compound  space group  functional  remark  ΔE for O2 release [eV per molecule]
KBa3Ag4O8  I4/mmm  r2SCAN  the crystal is unstable  -0.15